{"compound": "bare W(110) slab", "system": "surface W atom (bonded to H and 10 W, and to C of the adsorbate; level with the adsorbate-free surface's top heavy atom; one of 4 alike) beside the adsorbed product of the step AlMe2* → AlMe* + Me* (earlier: AlMe3 monomer dissociates at its bond to Me), adsorbate coverage of 0.88 per nm²", "method": "r2SCAN on r2SCAN+rVV10 geometries", "remark": "the product may have lower forms", "Bader charge on W in the ground state [e]": 0.11, "Bader charge on W in the core-hole state, including the charge of the hole [e]": -0.47}